DFT results

Within r2SCAN with HSE06 band edges, largely disordered HfPt on amorphous HfO2 with 2 O/nm² between them (remark: a learned potential made the glass; doubtful) is found to have a ΦBp of 4.391 eV.
Within r2SCAN+rVV10 with HSE06 band edges, vanadium ditelluride/monolayer bismuth oxyiodide (remark: this method failed a lab check: a barrier's change between two contacts, against spectra) is found to have a ΦBp of 2.046 eV.
crystalline TiC on amorphous HfO2 with 4.5 O/nm² between them was studied in r2SCAN with HSE06 band edges (remark: a learned potential made the glass; doubtful), where its ΦBp equals 4.431 eV.
Within r2SCAN with HSE06 band edges, a-ZrO2 with a largely disordered Sc3Nb metal gate, with 7 O/nm² at the interface (remark: a learned potential made the glass; doubtful) is found to have a ΦBp of 4.434 eV.